We ran RPBE//r²SCAN+rVV10 on the etch step *Zr + *OH + HF(g) → *Zr-F + H2O(g) (HF turning OH into H2O; once the site has reacted with 1 HF) on bare monoclinic ZrO2(001) (1.07 nm² cell) (remark: not checked against measurements; a barrierless path may exist; a lower path may exist; the surface is metastable, as it has a lower form) and found that its activation energy E_a, referenced to the adsorbed state is 0.53 eV, its saddle-point energy relative to the separated reactants is 0.26 eV and its reverse barrier from the adsorbed products is 0.68 eV.
We ran rev-vdW-DF2 on the reaction Ru(Me-amd)(CO)* → Ru(Me-amd)* + CO* on Ru(0001) (Me-amd: N,N'-dimethylacetamidinate) (remark: close to its periodic image, so may depend on the cell's size) and found that its d(Ru–C) at the transition state for the bond being cleaved is 3.79 angstrom, its magnitude of the TS imaginary frequency with the slab atoms held fixed is 110 cm⁻¹, its Q_ads^TS (Bader, net) is -0.61 e and its zero-point energy contribution to the forward activation barrier is -0.01 eV.
When a freestanding HfO2 membrane with (110) faces and 6 cation layers, derived from the tetragonal P42/nmc polymorph (hkl in the 3.6 × 3.6 × 5.2 Å cell setting, 1 H2O/26 Å² adsorbed on each face) is calculated with one-shot HSE06 on r²SCAN+rVV10 orbitals and geometries (remark: the same calculation in r2SCAN+rVV10 missed its lab check; it may have no barrier to the lower form; the bare film was held to its symmetry; only metastable), the integral adsorption energy per H2O, starting from the uncovered film (negative for exothermic uptake) is -1.784 eV.
When the gas-phase dissociation PMe2⁺ → PMe + CH3⁺ is calculated with ωB97M-V//ωB97X-D3(BJ) (remark: not checked against measurements), the dissociation energy D_0 is 4.92 eV.
We ran rev-vdW-DF2//r²SCAN+rVV10 on the reaction Mo(NtBu)2(NMe2)2 → Mo(NtBu)(NMe2)2* + NtBu* (Mo(NtBu)2(NMe2)2 = bis(tert-butylimido)bis(dimethylamido)molybdenum) at a full inhibitor layer of pyridine (bound by pyridine → C5H4N* + ½ H2; 4.6 per nm²) on clean Mo(110) surface (supercell area of 1.54 nm²) (remark: not checked against measurements; from a constrained structure, not a true saddle; the inhibitors move aside, over an unknown barrier) and found that its ΔE‡ relative to the separated reactants is 8.45 eV, its activation energy E_a referenced to the adsorbed state is 9.11 eV and its ΔE_TS = E_TS(with inhibitor) − E_TS(without inhibitor), best site on each surface is 12.65 eV.
When gaseous BCl(NEt2)⁻ (singlet, anion of: chloro(diethylamido)boron) is calculated with ωB97X-D3(BJ), the internuclear separation R(B–Cl) is 1.965 angstrom, the internuclear separation R(B–N) is 1.439 angstrom and the angle Cl-B-N is 107 deg.
When an O atom (bonded to 1 Si at 1.77 Å and 2 Al at 1.89 to 1.92 Å; 1.7 Å from the defect's centre; 0.4 Å into the amorphous SiO2 from the interface) at an O vacancy (charge +2; 1.2 Å into the amorphous Al2O3 from the interface) in a stack of amorphous SiO2 with an amorphous Al2O3 overlayer is calculated with HSE06 ΔSCF (remark: atoms' shifts narrowly missed their lab check; one small model of the interface; includes a wider rearrangement of the stack), the E_B(O 1s, with defect) − E_B(O 1s, same atom without defect) is 3.78 eV.
When aqueous-phase [NbO(H3SiO4)(OH)2(H2O)2] (distorted octahedral, singlet, ligand bound by 1 O, protonated at O ×3; ligand, in any protonation state: silicate) is calculated with ωB97M-V/SMD//B3LYP-D4 with no outer waters, the HOMO energy level (E_HOMO) is -10.960 eV, the lowest unoccupied molecular orbital (LUMO) energy (state may be diffuse) is 0.528 eV, the implicit solvation energy is -171.5 kJ/mol and the magnitude of the dipole moment is 14.99 D.
We ran r2SCAN on a Co atom occupying a Ni lattice site (CoNi) in nickel monoaluminide (Pm-3m) and found that its QTAIM atomic charge q(Co) is -1.98 e, its local magnetic moment on Co is 1.15 μB, its trace of the relaxation volume tensor is 0.1 Å3, its nearest Co–Al separation is 2.48 angstrom and its nearest Co–Ni separation is 2.86 angstrom.
We ran PBE0-D3(BJ) on r²SCAN+rVV10 geometries on the reaction Na-O + H2O → Na-OH + H-O of one molecule with one Na-O bond in Na2Si2O5 (amorphous) (for cleavage of one typical Na–O bond of length 2.2 Å, Na center bound to 6 O, departing O bound to 1 Si and 3 Na, angles at O of 93°, 103° and 124° to the bond) (remark: barely checked against measurements; a learned potential made the glass; other bonds change too; probably about 0.2 eV too low, to judge by coupled cluster on molecules; the search is unsure in glasses with a metal; the attacked bond doesn't fully break) and found that its reaction barrier measured from the free molecule and the empty glass is 0.36 eV.
We ran r²SCAN with HSE06 band edges on a Cd atom occupying a Si lattice site (CdSi) in 3C-silicon carbide and found that its (0/−1) level relative to the valence band maximum is 1.26 eV, its (0/−1) level's depth below the conduction band minimum is 0.97 eV, its (−1/−2) level relative to the valence band maximum is 1.70 eV and its (−1/−2) level's depth below the conduction band minimum is 0.52 eV.
We ran PBEsol on lead-doped tetragonal ZrO2 (space group P42/nmc) with Pb on 6.25% of its cation sites and compensating vacancies on 3.12% of its O sites (relaxed lattice parameters and positions (zero stress), one Zr30Pb2O62 SQS, no configurational averaging) (remark: not checked against measurements; the tetragonal cell is distorted, and is tetragonal only on average) and found that its computed energy band gap (counting any defect levels) is 3.5 eV.
When an In atom (neighbours O at 2.13, 2.19, 2.20, 2.24 and 2.26 Å; H at 1.89 Å; nearest metal Ga at 3.23 Å; 1.89 Å from the defect) at an O vacancy holding two H (charge +2; as one H on metal and a hydroxyl; the missing O was bonded to 2 In, 1 Ga and 1 Zn; nearest metals In at 2.1 Å, Zn at 2.2 Å, In at 2.2 Å, Ga at 2.4 Å and Ga at 3.7 Å) in amorphous In-Ga-Zn-O (In:Ga:Zn = 10:1:1) is calculated with HSE06 ΔSCF on r²SCAN geometries (remark: not checked against measurements; a learned potential made the glass; without the cell's charged background, about 0.2 eV higher per unit of positive charge), the ΔBE(In 3d) relative to the In mean in the defect-free film is 0.21 eV.
We ran HSE06 ΔSCF on r²SCAN geometries on the Mg-Sn pair (MgZn–SnGa) in IGZO (P2/m) (Ga and Zn ordered in rows, charge +1, atom: Mg with 5 O at 1.94 to 2.22 Å, part of the defect) (remark: such values missed their lab check, which had only other elements; the frozen core may make Mg's shifts 10 to 20% too large) and found that its Mg 2p core-level shift with respect to Mg_Zn in the 0 charge state is 0.33 eV.
When the gas-phase dissociative ionization e⁻ + Zn(OH)(acac) → Zn(acac) + OH⁺ + 2 e⁻ (acac: acetylacetonato) is calculated with ωB97M-V//ωB97X-D3(BJ) (remark: not checked against measurements), the thermochemical onset at 0 K is 17.18 eV.
When the reaction C2H5O* → C2H5* + O* at a full inhibitor layer of ethanol (bound by EtOH → C2H5O* + ½ H2; 6.7 per nm²) on clean W(110) surface (supercell area of 1.48 nm²) is calculated with transition-state theory on optB88-vdW//r²SCAN+rVV10 (remark: r2SCAN+rVV10 missed its lab check on layers' densities and losses; a lower path may exist), the forward Arrhenius activation energy at 250 °C is 0.77 eV and the log10 of the forward rate constant in s⁻¹ at 250 °C is 6.0.
When wurtzite AlN with Yb on 25% of the cation sites (stress-free, one quasi-random Al36Yb12N48 cell, single domain) is calculated with r²SCAN+rVV10 (remark: this method missed its lab check), the piezoelectric coefficient d33 is 12.7 pm/V, the piezoelectric coefficient d31 is -5.2 pm/V, the piezoelectric coefficient d15 is -3.6 pm/V and the d33,f piezo coefficient of a clamped thin film (c-axis direction) is 7.73 pm/V.
We ran DD-r²SCAN on an Au atom occupying an In lattice site (AuIn) in indium phosphide (spin magnetic moments of 2 and 1 μB in charge states 0 and -1, respectively) (remark: the spin is unsure; from an extrapolated curve; such barriers missed their lab check, and real ones can be far lower) and found that its classical thermal barrier for electron capture from the 1D configuration-coordinate model, starting charge state 0 is 1.22 eV and its height of the crossing point above the initial-state minimum in the configuration coordinate diagram, hole capture at q = -1 is 0.32 eV.
We ran r2SCAN on a CuInP2S6-type monolayer of CuInP2Se6 (relaxed from a polar start, dipole pointing up) (remark: not checked against measurements; another form is lower than the polar one) and found that its energy of the valence band top measured from the vacuum level above is -5.627 eV and its vacuum-aligned CBM (top-side vacuum reference) is -4.234 eV.
When the reaction WF6 → WF5* + F* (opening one of the surface's Si-O bonds) on OH-terminated amorphous SiO2 (4.1 OH nm⁻²) (supercell area of 1.45 nm²) is calculated with r²SCAN+rVV10 (remark: this method missed its lab check on barriers; one patch of a glass that a learned potential made; the slab has a lower form), the activation energy E_a referenced to the adsorbed state is 0.85 eV and the ΔE‡ relative to the separated reactants is 0.28 eV.
We ran PBE0-D3(BJ) on gaseous [ScPh3]2 and found that its shortest Sc-C distance, centre to ligand is 2.193 angstrom, its longest Sc–C distance from central atom to ligand is 2.634 angstrom, its partial charge on the central Sc from IAO population analysis is 1.26 e, its Bader charge of the central Sc atom is 1.89 e and its r(M···M) between the two central atoms is 3.897 angstrom.
When the reaction CH2C(O)CHC(C)O* + O* → CHC(O)CHC(C)O* + OH* on Rh(211) is calculated with optB88-vdW//rev-vdW-DF2 (remark: not checked against measurements), the reaction energy relative to isolated adsorbed species, without coadsorbate interactions is 0.16 eV.
When tetragonal (P42/nmc) ZrO2 with Nd on 6.25% of the cation sites and compensating vacancies on 1.56% of the O sites (stress-free, one quasi-random Zr30Nd2O63 cell) is calculated with r²SCAN+rVV10 (remark: not checked against measurements), the minimum pseudocubic lattice parameter is 5.111 angstrom, the intermediate pseudocubic lattice parameter is 5.124 angstrom and the length of the longest pseudocubic cell edge is 5.197 angstrom.
When a gallium–nitrogen divacancy (VGa–VN) in gallium nitride (charge +1, spin 1/2, about C1 symmetry, nucleus: N with 4 Ga at 1.94 to 1.96 Å, 2.98 Å from the atom with the most spin) is calculated with HSE06, the principal component of A(¹⁴N) with the smallest absolute value is 2.40 MHz, the principal component of A(¹⁴N) with the second-largest magnitude is 2.41 MHz, the largest-magnitude principal value of the ¹⁴N hyperfine tensor is 8.38 MHz and the core contribution to A_iso(¹⁴N) is -1.87 MHz.